First-principles data

r2SCAN+D3(BJ) run on Sn2TiS2Se4 [P-3m1], +3% biaxial strain in the (0001) plane finished: lowest optical phonon at the zone centre (negative if imaginary) = -117.7 cm⁻¹
GGA-PBEsol run on LaRh2In2B [P4/mmm], fixed LaCo2In2B cell finished: density of states within about 0.2 eV of the Fermi level = 0.745 states/eV per atom
r²SCAN run on LiAuH2 [R-3m], -2% uniaxial strain along [11-20] finished: energy relative to the unstrained cell = 0.648 meV/atom, uniaxial stress, positive in tension = -0.996 GPa
GGA-PBEsol run on MgZn5Se6 [P3m1] finished: calculated band gap = 1.36 eV
GGA-PBEsol run on post-aragonite SrCO3 finished: formation energy = -2.29 eV per atom [measured: SrCO3 (Pnma): formation enthalpy -1218.4 kJ/mol (298 K)]
HISS+SOC run on HfZr4Ag [P4/mmm] finished: calculated band gap = 0.00 eV
r2SCAN+D3(BJ) run on Sn4TiS4Se6 [P3m1], under biaxial strain of +2.25% in the (0001) plane, other dimensions fixed (remark: without LO-TO splitting) finished: highest zone-center phonon frequency = 322 cm⁻¹
PBEsol+SOC run on Li3Tl [Fm-3m], under biaxial strain of +1% in the (111) plane finished: density of states within about 0.2 eV of the Fermi level = 0.397 states/eV per atom, mean Fermi velocity = 7.845 10⁵ m/s